First-principles data

## SiGe (space group Amm2), on the lattice of SiSn
DFT (PBEsol) results
softest optical mode frequency at q = 0 (negative if unstable): 79.70 cm⁻¹

## CsRbAu2Te2Se4 (space group C2), +1% uniaxial strain along [100]
r2SCAN meta-GGA results
softest optical mode frequency at q = 0 (negative if unstable): 14.52 cm⁻¹
average ε∞: 6.465
directionally averaged long-wavelength refractive index: 2.543

## CuAuAgIn (space group I-4m2), on the lattice of PdAuAgIn
HISS results
softest optical mode frequency at q = 0 (negative if unstable): 88.47 cm⁻¹

## Zn4STe3 (space group P3m1)
PET-MAD-S 1.6 (machine-learned potential) results
softest optical mode frequency at q = 0 (negative if unstable): 37.79 cm⁻¹
average κL at 300 K: 7.867 W/m·K
lattice thermal conductivity perpendicular to the c axis at 300 K: 8.006 W/m·K
c-axis lattice thermal conductivity at 300 K: 7.587 W/m·K
Tr(κL)/3 at 300 K with zero isotopic mass variance: 8.080 W/m·K